Calculated properties

As₈S₃ (space group #166) by r2SCAN+D4 → magnetic moment per atom 0.0 μB per atom
Mg₆Se₅S (space group #157) by HSE06 → computed energy gap 3.8 eV
Mg₂Cd₃Se₅ (space group #119) by Boltzmann equation in r2SCAN+rVV10 → off-diagonal fraction κ_OD/κ_L at room temperature (BTE, r2SCAN) 2.23 %, ratio of maximum to minimum directional lattice thermal conductivity at room temperature from the Boltzmann transport equation with the r2SCAN functional 1.36, smallest principal value of the lattice thermal conductivity tensor at room temperature from the Boltzmann transport equation with r²SCAN 3.85 W m-1 K-1, average phonon linewidth-to-frequency ratio at room temperature from the Boltzmann transport equation with r2SCAN 1.50 %, direction-averaged lattice thermal conductivity κ_L at room temperature from dispersion-corrected r2SCAN 4.8 W m-1 K-1
lanthanum diphosphide (space group #9) by HSE06 → computed energy gap 1.0 eV
AgCuHgGeTe₄ (space group #82) by r2SCAN → magnetic moment per atom 0.0 μB per atom
Ba₂Hf₇O₁₆ (space group #148) by r2SCAN → shear elastic modulus 90 GPa, elastic modulus 235 GPa
RbHgCl₃ (space group #62) by r2SCAN+rVV10 → ρ_calc 4.08 g/cm^3, E_hull (compound itself excluded from the hull) 65 meV/atom, E_coh 2.51 eV atom⁻¹
Sr₃MoN₄ (space group #15) by r2SCAN → static dielectric constant 13
ScPt₂ (space group #227) by r2SCAN → square root of the Fermi-surface average of v_F² 3.41 10⁵ m/s, unscreened plasma frequency along a 3.90 eV, ω_p,b 3.90 eV, ω_p,c 3.90 eV
potassium iodate (space group #161) by r2SCAN → magnetic moment per atom 0.0 μB per atom
Ba₂NbS₄ (space group #139) by r2SCAN → cell volume per atom 26 Å^3/atom
LiSrCd4 (space group P-6m2), (11-20) surface by r2SCAN → surface energy 0.7 J m⁻²
BaCeN₂ (space group #194) by r2SCAN → shear elastic modulus 44 GPa, elastic modulus 116 GPa
Mg₂Ti₃O₈ (space group #186) by Boltzmann equation in r2SCAN+U → r2SCAN+U coherence fraction κ_C/(κ_P + κ_C) at room temperature 18.86 %, mean fractional phonon linewidth ⟨Γ/ω⟩ at room temperature from r²SCAN+U 5.1 %, κ_l,avg (300 K, phonon BTE, r2SCAN+U) 5.00 W m-1 K-1
Y₆BeSe₅ (space group #12) by r2SCAN → cell volume per atom 24 Å^3/atom
Ca₂CuFeO₃Se (space group #129) by r2SCAN → lowest zone-centre optical mode frequency 29 cm-1